DFT results

Q: What does r2SCAN give for the silver tin fluoride Ag$_6$SnF$_{12}$ in R$\bar{3}$?
A: The shear modulus is 10.0 GPa, the E is 28.6 GPa, the Poisson ratio (ν) is 0.42, the mass density is 5.74 g/cm3, the bulk modulus is 62.0 GPa and the elastic anisotropy (universal index) is 0.23.

Task: estimate the r2SCAN result for La$_8$Si$_5$ON$_{14}$ in P$\bar{1}$.
Answer: calculated smallest direct gap 2.70 eV

Q: What does r2SCAN give for the barium tin phosphide Ba$_4$SnP in P4/mmm?
A: The principal EFG component V$_{zz}$ at the Ba site is -1.27 ×10²¹ V/m², the η of the EFG at Ba is 0.18, the modulus of the barium nuclear quadrupole coupling e²Qq/h is 7.22 MHz, the highest Ba NQR frequency is 3.63 MHz, the principal EFG component V$_{zz}$ at the Sn site is -0.33 ×10²¹ V/m² and the η of the EFG at Sn is 0.00.

Task: estimate the r2SCAN result for BaSr2PbF8 in I4/mmm.
Answer: basal-plane hole effective mass 2.8 m0

Task: estimate the r2SCAN+rVV10 shifted to the HSE06 gap result for Nb3SBr3Cl4 in P3m1.
Answer: calculated optical absorption onset relative to E$_g$ 0.00 eV, photon energy at which the direct absorption coefficient reaches 10 μm⁻¹ 1.91 eV and ideal solar cell efficiency for a 0.5 μm thick absorber with direct absorption only 30.0 %

Q: What does r2SCAN give for the potassium ytterbium molybdenum oxide KYbMo$_2$O$_8$ in Pbcn?
A: The valence band edge splitting ΔE$_v$ between spin channels is 0.14 eV and the width of the fully spin-polarized energy window above the CBM is 2.95 eV.

Q: What does r2SCAN+rVV10 give for rhombohedral K4Se8UY3 in R-3m?
A: The basal-plane hole effective mass is 1.1 m0.

Task: estimate the r2SCAN+rVV10 result for the rubidium vanadium antimonide RbV$_3$Sb$_5$ in P6/mmm.
Answer: volume-normalized absorption cross section of a small nanosphere in water (400–700 nm) 12 μm²/μm³ and volume-normalized absorption cross section of a small nanosphere in water (700–1350 nm) 5.4 μm²/μm³

Q: What does r2SCAN+rVV10 give for C$_{10}$H$_4$ClMnO$_4$S in P$\bar{1}$?
A: The formation energy per atom is -0.35 eV atom⁻¹.

Q: What does r2SCAN give for the Sr-Ag-Au compound Sr$_4$Ag$_3$Au$_5$ in Pm?
A: The minimum silver–gold bond distance d$_{min}$ is 2.77 angstrom, the Au–Au nearest-neighbor distance is 2.81 angstrom and the minimum strontium–gold bond distance d$_{min}$ is 3.24 angstrom.

Q: What does r2SCAN give for CaIrF6 in R-3?
A: The formation energy per atom is -2.64 eV atom⁻¹.

Task: estimate the r2SCAN result for the hafnium niobium tin carbide HfNbSnC in P6$_3$mc.
Answer: minimum niobium–carbon bond distance d$_{min}$ 2.23 angstrom, minimum hafnium–carbon bond distance d$_{min}$ 2.25 angstrom and minimum niobium–tin bond distance d$_{min}$ 2.97 angstrom

Q: What does r2SCAN give for the Y-Fe-Al compound Y$_2$Fe$_3$Al in P6$_3$/mmc?
A: The reflectance dip wavelength is 470 nm and the reflectance at the dip is 51 %.

Q: What does r2SCAN+rVV10 give for the 99Ru Mössbauer parameters of Ru$_2$TeSe$_3$ in Pm?
A: The average isomer shift relative to Ru metal is -0.46 mm/s.

Q: What does r2SCAN give for Sr6Zn5Al in Cmmm?
A: The Im ε$_{inter}$ at ħω = 0.5 eV is 68, the Im ε$_{inter}$ at ħω = 0.75 eV is 45, the Im ε$_{inter}$ at ħω = 1 eV is 20, the Im ε$_{inter}$ at ħω = 1.25 eV is 12, the Im ε$_{inter}$ at ħω = 1.5 eV is 11 and the Im ε$_{inter}$ at ħω = 2 eV is 12.

Q: What does HSE06 give for PdP$_3$O$_9$ in P$\bar{1}$?
A: The calculated band gap is 2.59 eV.